Calculated properties

We ran PET-OMAD-S (machine-learned potential) on InGaN<sub>2</sub> (space group P-4m2, tetragonal) (+1% biaxial strain in the (001) plane, other dimensions held) and found that its lowest ω<sub>opt</sub>(Γ) (< 0 if imaginary) is 142.2 cm^-1. When Al4NPAs2 (space group R3m) is calculated with PBEsol, the lowest ω<sub>opt</sub>(Γ) (< 0 if imaginary) is 54.46 cm^-1. We ran PET-OMAD-S (machine-learned potential) on hexagonal trisodium antimonide (space group P6<sub>3</sub>/mmc, hexagonal) and found that its lowest ω<sub>opt</sub>(Γ) (< 0 if imaginary) is 45.59 cm^-1. When InGaAlAs<sub>3</sub> (space group P3m1, trigonal) is calculated with PET-MAD-S 1.6 (machine-learned potential), the lowest ω<sub>opt</sub>(Γ) (< 0 if imaginary) is 33.00 cm^-1. We ran PET-OMat-S (machine-learned potential) on YAu<sub>2</sub>Tl (space group Fm-3m, cubic) (at 1 GPa) and found that its lowest ω<sub>opt</sub>(Γ) (< 0 if imaginary) is 59.75 cm^-1. We ran PBE on alpha-quartz silicon(IV) oxide (space group P3<sub>1</sub>21, trigonal) (-1% biaxial strain in the (0001) plane) and found that its lowest ω<sub>opt</sub>(Γ) (< 0 if imaginary) is 116.5 cm^-1. When zinc-blende CdTe (space group F-43m) (-1.6% uniaxial strain along [001]) is calculated with Stillinger-Weber (force field), the lowest ω<sub>opt</sub>(Γ) (< 0 if imaginary) is 170.1 cm^-1. When In<sub>2</sub>Ga<sub>3</sub>AlN<sub>6</sub> (space group P3m1, trigonal) is calculated with PET-OMat-S (machine-learned potential), the lowest ω<sub>opt</sub>(Γ) (< 0 if imaginary) is 65.64 cm^-1. We ran LDA on Au<sub>3</sub>CdSn (space group P3m1, trigonal) and found that its lowest ω<sub>opt</sub>(Γ) (< 0 if imaginary) is 63.48 cm^-1. When SnSi<sub>2</sub>O<sub>6</sub> (space group C2, monoclinic) (+3% uniaxial strain along [100], other dimensions held) is calculated with PET-MAD-S 1.6 (machine-learned potential), the lowest ω<sub>opt</sub>(Γ) (< 0 if imaginary) is 106.6 cm^-1. When ReNiSb (space group F-43m, cubic) is calculated with MACE-MPA-0 (machine-learned potential), the lowest ω<sub>opt</sub>(Γ) (< 0 if imaginary) is 82.69 cm^-1. We ran PET-MAD-S 1.6 (machine-learned potential) on HgBe<sub>5</sub>Te<sub>6</sub> (space group Cm, monoclinic) and found that its lowest ω<sub>opt</sub>(Γ) (< 0 if imaginary) is 45.72 cm^-1. When GeSi<sub>5</sub> (space group P3m1, trigonal) (+0.75% biaxial strain in the (0001) plane) is calculated with optB88-vdW, the lowest ω<sub>opt</sub>(Γ) (< 0 if imaginary) is 87.43 cm^-1. When cubic perovskite caesium calcium chloride (-3% biaxial strain in the (110) plane) is calculated with PBE, the lowest ω<sub>opt</sub>(Γ) (< 0 if imaginary) is 37.63 cm^-1. We ran PET-MAD-S 1.6 (machine-learned potential) on CuZnS<sub>2</sub> (space group P3m1, trigonal) (+1% biaxial strain in the (0001) plane) and found that its lowest ω<sub>opt</sub>(Γ) (< 0 if imaginary) is 71.08 cm^-1. When BaCaHf<sub>2</sub>O<sub>6</sub> (space group P4/mmm, tetragonal) is calculated with PBEsol, the lowest ω<sub>opt</sub>(Γ) (< 0 if imaginary) is -140.9 cm^-1, the ⟨ε<sub>∞</sub>⟩ is 4.611, the polarization-averaged long-wavelength refractive index is 2.147 and the birefringence n<sub>∥</sub> − n<sub>⊥</sub> relative to the optic axis is 0.002. When marcasite-type RuAs2 (space group Pnnm) (+0.5% uniaxial strain along [010]) is calculated with PBEsol, the lowest ω<sub>opt</sub>(Γ) (< 0 if imaginary) is 128.8 cm^-1. When Na<sub>2</sub>InCrO<sub>4</sub> (space group C2/m, monoclinic) is calculated with MACE-MPA-0 (machine-learned potential), the lowest ω<sub>opt</sub>(Γ) (< 0 if imaginary) is 146.0 cm^-1. When SnSiGe<sub>2</sub> (space group P3m1, trigonal) (+2% biaxial strain in the (0001) plane) is calculated with GFN1-xTB (tight binding), the lowest ω<sub>opt</sub>(Γ) (< 0 if imaginary) is 43.69 cm^-1. We ran MACE-MPA-0 (machine-learned potential) on LiBiSe<sub>3</sub> (space group R-3c, rhombohedral) (remark: doubtful: it relaxed to a cell whose proportions differ from the given one's by over 8%) and found that its lowest ω<sub>opt</sub>(Γ) (< 0 if imaginary) is -70.08 cm^-1. We ran GFN1-xTB (tight binding) on zinc-blende GaN (space group F-43m) (+0.5% uniaxial strain along [111]) and found that its lowest ω<sub>opt</sub>(Γ) (< 0 if imaginary) is 405.7 cm^-1. We ran PBEsol on K<sub>2</sub>TaNbO<sub>6</sub> (space group P4/mmm, tetragonal) and found that its lowest ω<sub>opt</sub>(Γ) (< 0 if imaginary) is -168.9 cm^-1, its ⟨ε<sub>∞</sub>⟩ is 5.994 and its polarization-averaged long-wavelength refractive index is 2.448. As measured, KTa0.5Nb0.5O3 (alloy) has a refractive index of 2.275 (film, at 488 nm). We ran SevenNet-l3i5+D3(BJ) (machine-learned potential) on tetragonal lead titanium oxide and found that its lowest ω<sub>opt</sub>(Γ) (< 0 if imaginary) is 85.83 cm^-1. We ran PBEsol on CdZrO3 (space group R3c) and found that its lowest ω<sub>opt</sub>(Γ) (< 0 if imaginary) is 86.19 cm^-1. When L12 Ni<sub>3</sub>Pt is calculated with PBE, the lowest ω<sub>opt</sub>(Γ) (< 0 if imaginary) is 149.4 cm^-1. We ran PBEsol+D4 on a two-dimensional structure of AuHO<sub>2</sub> and found that its lowest ω<sub>opt</sub>(Γ) (< 0 if imaginary) is 223.0 cm^-1. We ran PET-OMAD-S (machine-learned potential) on HfSi<sub>2</sub>C<sub>3</sub> (space group Cmc2<sub>1</sub>, orthorhombic) and found that its lowest ω<sub>opt</sub>(Γ) (< 0 if imaginary) is 121.5 cm^-1. We ran PBE on Al<sub>3</sub>PSb<sub>2</sub> (space group I-4m2, tetragonal) and found that its lowest ω<sub>opt</sub>(Γ) (< 0 if imaginary) is 61.66 cm^-1. When CdZnS<sub>2</sub> (space group P3m1, trigonal) is calculated with PBE, the lowest ω<sub>opt</sub>(Γ) (< 0 if imaginary) is 34.21 cm^-1. When ScGaAl2N4 (space group Pm) (+4.5% biaxial strain in the (010) plane, other dimensions held) is calculated with PBEsol, the lowest ω<sub>opt</sub>(Γ) (< 0 if imaginary) is 146.3 cm^-1, the ⟨ε<sub>∞</sub>⟩ is 5.800 and the polarization-averaged long-wavelength refractive index is 2.408. We ran PBE on Hg3SSe2 (space group I-4m2) (on the lattice of Cd3SSe2) and found that its lowest ω<sub>opt</sub>(Γ) (< 0 if imaginary) is 17.19 cm^-1. We ran PBE on fluorite-type niobium dihydride (space group Fm-3m, cubic) and found that its lowest ω<sub>opt</sub>(Γ) (< 0 if imaginary) is 1082 cm^-1.